First-principles data

According to WC, Ru substituting for Ti in Rb2TiF5 (space group P4/mmm) (1 in 4) has a near-Fermi-level density of states (DOS, window half-width ≈ 0.4 eV) of 0.286 states/eV per atom, an electron spin polarization in an energy window around EF of 82.68 %, a net magnetic moment of the simulation cell (spin only) of 2.048 μ_B and a maximum site-projected spin moment of 0.730 μ_B.
According to rev-vdW-DF2, Cr3Si-type Ti3Pt has a near-Fermi-level density of states (DOS, window half-width ≈ 0.4 eV) of 1.251 states/eV per atom.
At the optB86b-vdW level, KBaMo6Te6 (space group P-6) (remark: doubtful) shows a near-Fermi-level density of states (DOS, window half-width ≈ 0.4 eV) of 0.352 states/eV per atom.
According to r²SCAN, BaSrHfNbO6 (space group F-43m) (remark: doubtful) has a near-Fermi-level density of states (DOS, window half-width ≈ 0.4 eV) of 0.231 states/eV per atom.
According to HSE06, Mg substituting for Zn (11-fold site) in LaPt4Zn6 (space group P-6m2) (1 in 18) has a near-Fermi-level density of states (DOS, window half-width ≈ 0.4 eV) of 0.307 states/eV per atom.
According to r²SCAN+SOC, Si_C (site 6 of 7) in Ta4Nb2VC7 (space group R3m) (with 14.3% silicon) has a near-Fermi-level density of states (DOS, window half-width ≈ 0.4 eV) of 0.440 states/eV per atom.
According to SG4, Pd2AgCu9Sn4 (space group Pm) has a near-Fermi-level density of states (DOS, window half-width ≈ 0.4 eV) of 0.302 states/eV per atom.
According to MS1, Ru_Co (next to 4 Co and 8 Pt) in Co2Pt2PdNi (space group P4mm) (with 12.5% ruthenium) has a near-Fermi-level density of states (DOS, window half-width ≈ 0.4 eV) of 0.738 states/eV per atom, an electron spin polarization in an energy window around EF of -38.95 %, a net magnetic moment of the simulation cell (spin only) of 20.79 μ_B and a maximum site-projected spin moment of 2.132 μ_B.
According to r²SCAN-L, a neutral Cu vacancy (site 2 of 2) in AuCu6Ga (space group P-6m2) (24-atom cell) has a near-Fermi-level density of states (DOS, window half-width ≈ 0.4 eV) of 0.286 states/eV per atom.
At the PBEsol level, Cd2Ir2Al3Sn (space group Cm) shows a near-Fermi-level density of states (DOS, window half-width ≈ 0.4 eV) of 0.343 states/eV per atom and an energy relative to the composition-weighted average of CdIrSn2 and CdIrAl2 in their Cmcm forms of -11.58 meV per atom.
At the HSEsol level, ZrMnCu4 (space group F-43m) shows a near-Fermi-level density of states (DOS, window half-width ≈ 0.4 eV) of 0.438 states/eV per atom, an electron spin polarization in an energy window around EF of -23.80 % and a maximum site-projected spin moment of 4.419 μ_B.
According to vdW-DF2, Hf5TiN6 (space group R32) has a near-Fermi-level density of states (DOS, window half-width ≈ 0.4 eV) of 0.294 states/eV per atom.
According to TPSS, Cr5MoGe2 (space group P-4m2) has a near-Fermi-level density of states (DOS, window half-width ≈ 0.4 eV) of 0.751 states/eV per atom.
According to WC, Sc2Ge (space group P4/nmm) has a near-Fermi-level density of states (DOS, window half-width ≈ 0.4 eV) of 0.935 states/eV per atom.
According to r²SCAN, In_Zn in LaAu2Zn2 (space group I4/mmm) (1 out of 10) has a near-Fermi-level density of states (DOS, window half-width ≈ 0.4 eV) of 0.530 states/eV per atom.
According to mBEEF, Nb2C (space group P-3m1) has a near-Fermi-level density of states (DOS, window half-width ≈ 0.4 eV) of 0.436 states/eV per atom.